First-principles data

At the GW (G0W0@r2SCAN) level, monoclinic ordered In<sub>1.75</sub>Ga<sub>0.25</sub>O<sub>3</sub> in C2/c, monoclinic shows a calculated electronic band gap of 2.95 eV.

At the DFT-HSE06 level, monoclinic NiCr<sub>3</sub>(PO<sub>4</sub>)<sub>4</sub> in Pm, monoclinic shows a calculated electronic band gap of 1.34 eV.

At the DFT-HSE06 level, monoclinic Bi<sub>6</sub>MgO<sub>7</sub>(PO<sub>4</sub>)<sub>2</sub> in C2, monoclinic shows a calculated electronic band gap of 4.20 eV.

At the DFT-HSE06 level, monoclinic C<sub>4</sub>H<sub>7</sub>N<sub>3</sub>O<sub>3</sub> in P2<sub>1</sub>/c, monoclinic shows a calculated electronic band gap of 5.30 eV.

According to DFT-HSE06, orthorhombic BiClF<sub>2</sub> in Cmcm, orthorhombic has a calculated electronic band gap of 4.54 eV.

According to DFT-HSE06, monoclinic Ba<sub>2</sub>ZnBiAs in P2<sub>1</sub>/m, monoclinic has a calculated electronic band gap of 0.73 eV.

At the r2SCAN+rVV10 level, tetragonal Fr<sub>2</sub>AmBr<sub>4</sub> in I4/mmm, tetragonal shows a calculated electronic band gap of 0.70 eV.

According to DFT-HSE06, monoclinic CaTeF<sub>6</sub> in C2/m, monoclinic has a calculated electronic band gap of 5.75 eV.

At the DFT-r2SCAN level, cubic LiCu<sub>3</sub>MnTe<sub>4</sub> in P-43m, cubic shows a calculated electronic band gap of 0.00 eV.

According to DFT-HSE06, monoclinic Bi<sub>3</sub>TiSbO<sub>9</sub> in P2<sub>1</sub>, monoclinic has a calculated electronic band gap of 4.33 eV.

At the GW (G0W0@r2SCAN) level, monoclinic Mn<sub>2</sub>CrO<sub>4</sub> in C2/c, monoclinic shows a calculated electronic band gap of 2.04 eV.

According to DFT-r2SCAN, Ti12NbSn3 in Pmmm has a calculated electronic band gap of 0.00 eV.

According to DFT-HSE06, Y2CuS4 in P21/m has a calculated electronic band gap of 0.00 eV.

At the DFT-HSE06 level, orthorhombic CuAl<sub>2</sub>Si<sub>2</sub>O<sub>7</sub>F<sub>2</sub> in Pnma, orthorhombic shows a calculated electronic band gap of 4.65 eV.

According to DFT-r2SCAN, monoclinic Ba<sub>6</sub>IrGa in Pm, monoclinic has a calculated electronic band gap of 0.00 eV.

At the DFT-HSE06 level, rhombohedral YScSe<sub>3</sub> in R3, rhombohedral shows a calculated electronic band gap of 2.19 eV.

According to r2SCAN+rVV10, USn2Se4 in Pbam has a calculated electronic band gap of 0.52 eV.

At the DFT-HSE06 level, Y6ZrS8 in Fm-3m shows a calculated electronic band gap of 0.00 eV.

According to r2SCAN+rVV10, monoclinic NaNpCl<sub>5</sub> in C2/c, monoclinic has a calculated electronic band gap of 1.49 eV.

At the DFT-HSE06 level, trigonal Mn<sub>2</sub>SnF<sub>6</sub> in P-31m, trigonal shows a calculated electronic band gap of 4.44 eV.

At the DFT-r2SCAN level, tetragonal GdCo<sub>4</sub>B<sub>4</sub> in P4<sub>2</sub>/nmc, tetragonal shows a calculated electronic band gap of 0.00 eV.

At the r2SCAN+rVV10 level, C20H14F4O4 in P-1 shows a calculated electronic band gap of 2.56 eV.

At the DFT-r2SCAN level, tetragonal LaNi<sub>2</sub>SbAs in P4/nmm, tetragonal shows a calculated electronic band gap of 0.00 eV.

According to DFT-HSE06, orthorhombic LiAgThSe<sub>3</sub> in Cmcm, orthorhombic has a calculated electronic band gap of 2.41 eV.

At the DFT-HSE06 level, tetragonal Rb<sub>2</sub>TlPuO<sub>6</sub> in I4/mmm, tetragonal shows a calculated electronic band gap of 2.86 eV.

At the DFT-HSE06 level, NaBaIrH6 in F-43m shows a calculated electronic band gap of 4.55 eV.

According to DFT-HSE06, monoclinic Sc<sub>4</sub>SiTe<sub>2</sub>S in P2/m, monoclinic has a calculated electronic band gap of 0.00 eV.

According to DFT-r2SCAN, tetragonal Ba<sub>3</sub>Br<sub>2</sub>F<sub>4</sub> in I4/mmm, tetragonal has a calculated electronic band gap of 5.55 eV.

At the DFT-r2SCAN level, orthorhombic K<sub>2</sub>N<sub>2</sub>SO<sub>5</sub> in Pnma, orthorhombic shows a calculated electronic band gap of 3.53 eV.

At the DFT-HSE06 level, orthorhombic copper(II) tantalate in Pmmm, orthorhombic shows a calculated electronic band gap of 3.14 eV. In experiments on CuTa2O6 (phase not stated), the band gap is 2.4 eV.

At the DFT-HSE06 level, Fr2AgBr5 in I4mm shows a calculated electronic band gap of 0.94 eV.

At the DFT-r2SCAN level, Y2In in Pnma shows a calculated electronic band gap of 0.00 eV.